Calculated properties

crystal; space group; case; functional; remark; result
α-cristobalite SiO2(101) with a surface chlorine density of 4.9 nm⁻²; -; etch step (*O)3SiCl + HF(g) + HF(g) → (*O)3SiF + HCl(g) + HF(g) (HF replacing Cl, with a second HF as the proton's relay), 1.63 nm² cell; r²SCAN+rVV10; -; "position of the slab's highest filled level prior to reaction, with the vacuum level set to zero -8.57 eV; vacuum-referenced lowest unoccupied eigenvalue of the slab prior to the step -1.77 eV; difference in outward supercell dipole between the transition state and the starting surface (TS minus surface) 0.20 e Å"
amorphous InGaZnO4 (cooled at 270 K/ps); -; In atom (bonded to 5 O at 2.10 to 2.30 Å), defect-free, quenched sample 5; r²SCAN; "such values missed their lab check, which had only other elements; a learned potential made the glass"; "¹¹⁵In quadrupolar coupling constant C_Q 201 MHz; η_Q 0.81"
Pca2_1 Hf0.5Zr0.5O2 (010) slab in vacuum (6 cation layers); -; polar axis c, Hf and Zr in alternate planes, with 1 HCl taken up on each face per 27 Å² cell; r²SCAN+rVV10; not checked against measurements; "effective coordination number in cation layer 1 from the surface, averaged over both faces 6.3; effective coordination number in cation layer 2 from the surface, averaged over both faces 6.8; effective coordination number in cation layer 3 from the surface, averaged over both faces 6.8"
Mo; Im-3m; freestanding 0.63 nm thick membrane with (100) surface orientation, made, 4 atomic layers, with 10.1 N atoms/nm² adsorbed in an ordered layer on the top face; RPBE on rescaled r²SCAN geometries; this method missed its lab check on elements' work functions; WF (avg. of top and bottom faces) 3.64 eV
β-Si3N4(0001) with 6.0 NH2 and 6.0 NH per nm²; -; etch step (*N)2(*NH)Si(SH) + H2O(g) → (*N)2Si(OH)(SH)···*NH2 (H2O adding across the Si-N back bond (to *NH)), 1.50 nm² cell; transition-state theory on HSE06-D3(BJ)//r²SCAN+rVV10 with a CCSD(T) cluster correction; r2SCAN+rVV10 missed its lab check on barriers; "log10 of the rate of passage through the TS in s⁻¹ per free site from the gas-phase reactant at 1 Torr and 25 °C -25.5; log10 of the rate of passage through the TS in s⁻¹ per free site from the gas-phase reactant at 1 Torr and 250 °C -13.9; log10 of the rate of passage through the TS in s⁻¹ per free site from the gas-phase reactant at 1 Torr and 600 °C -7.6; log10 of the forward rate constant (s⁻¹) at 25 °C, starting from the adsorbed reactant -21.0; log10 of the forward rate constant (s⁻¹) at 250 °C, starting from the adsorbed reactant -6.9; log10 of the forward rate constant (s⁻¹) at 600 °C, starting from the adsorbed reactant 0.5"
Ti5Si3 (titanium silicide); P6_3/mcm; Si-on-Ti antisite defect, the 6g Ti site; r²SCAN + defect scattering theory; "not checked against measurements; only the initial slope, as a whole at.% may add far less"; "direction-averaged residual resistivity per atomic percent in the dilute limit 67.0 μΩ cm per at.%; a-axis residual resistivity per atomic percent in the dilute limit 85.9 μΩ cm per at.%; Δρ_0,c per at.% in the dilute limit 29.1 μΩ cm per at.%"
a-C:H (36 at.% H, C96H54); -; one NO molecule, at one cell's bottleneck, in a ring of 21 C atoms, centred 1.29 Å from the nearest atom of the undisturbed glass, closest contact O to H 2.07 Å; transition-state theory on r²SCAN+rVV10; "not checked against measurements; the glass is a bond-switching model; the search can miss sites where the gas takes an electron or reacts; may hold only below about 10^5 Pa; uncertain by an order of magnitude or more; a real film may be far more permeable"; log10 of that cell's dilute-gas permeability in mol/(m s Pa) at 25 °C -31.3
polar orthorhombic (Pca21) HfO2; -; (101) film at -2% biaxial strain; GGA-PBEsol; not checked against measurements; "average low-frequency dielectric constant at constant strain 21.2; out-of-plane static relative permittivity of the film, strain-clamped 21.8; mean optical dielectric constant 5.15; static dielectric tensor component ε_11 at fixed strain, with 1 along the long axis a 19.4; static relative permittivity ε_r along the b axis at constant strain 22.3; static dielectric constant parallel to the polarization axis c at constant strain 22.0"
bare W(110) slab; -; "methoxo(methyl)bis(methylcyclopentadienyl)hafnium adsorbed on a full inhibitor layer of (dimethylamino)trimethylsilane (bound by SiMe3(NMe2) → SiC5H14N* + ½ H2; 2.0 per nm²), less one molecule per cell,, 1.48 nm² cell"; transition-state theory on optB88-vdW//r²SCAN+rVV10; "not checked against measurements; with estimated vibrations"; "Arrhenius E_a for molecular desorption at 250 °C 1.77 eV; log10 k_des (k_des in s⁻¹) for desorption of the intact molecule at 150 °C 1.0; log10 k_des (k_des in s⁻¹) for desorption of the intact molecule at 250 °C 5.1; log10 k_des (k_des in s⁻¹) for desorption of the intact molecule at 350 °C 7.8"
hydrogenated amorphous silicon, with 10% H (modelled as H12Si108); -; reaction Si-H + H2O → Si-OH + H2 of one molecule with one Si-H bond, at one 1.5 Å bond picked for a low transition state, with the attacked Si bonded to H at 1.50, Si at 2.30, Si at 2.32 and Si at 2.32 Å, and the leaving H to 1 Si; r²SCAN+rVV10; "a learned potential made the glass; some cells of the glass have a lower form"; "zero-point shift in the energy of the molecular precursor state at the bond (free gas and empty glass as reference) 0.03 eV; zero-point correction to E_TS, with the free gas and the empty glass as reference -0.06 eV; reaction zero-point correction ΔZPE (vs. free gas and empty glass, by-product outgassed) -0.15 eV"
Ru(C6H6)(chd) adsorbed on Ru(0001) precovered with 7.5 H per nm²; -; 1.59 nm² cell, chd: 1,3-cyclohexadiene; r²SCAN+rVV10//rev-vdW-DF2; the same calculation in rev-vdW-DF2 missed its lab check on clean surfaces; "E_ad (negative = bound) -1.99 eV; weakening of adsorption relative to the clean surface (positive if weaker) 0.16 eV"
gaseous CuS; -; name: copper monosulfide; ωB97M-V//ωB97X-D3(BJ); -; "energy change of the cation on relaxation from the neutral geometry 0.01 eV; energy of the optimised anion relative to the vertically formed anion -0.02 eV"